Ra$_{2}$PbBi$_{2}$ (space group Immm) / r2SCAN+rVV10 / magnetic moment per atom: 0.00 μB per atom